{"formula": "slab model of the monoclinic Hf0.5Zr0.5O2 (100) surface (P21/c, free-standing, 2 cation layers)", "case": "bare, with alternating planes of hafnium and zirconium", "xc": "r2SCAN+rVV10", "remark": "not checked against measurements; the k-mesh can miss a band edge", "ionisation potential averaged over the two faces [eV]": 7.62, "E_vac − E_CBM averaged over both faces [eV]": 3.60, "calculated E_gap (counting any surface states) [eV]": 4.03}
{"formula": "t-HfO2 (101) slab in vacuum (P42/nmc, 5 cation layers)", "case": "indexed with a = 3.6 Å, b = 3.6 Å, c = 5.2 Å, coverage of 1 H2O per 45 Å² on each surface", "xc": "one-shot HSE06 on r2SCAN+rVV10 orbitals and geometries", "remark": "this method missed its lab check; sensitive to the arrangement of H; the k-mesh can miss a band edge", "ionization energy (IE) from the bulk VBM to the mean vacuum level of the two faces [eV]": 7.94}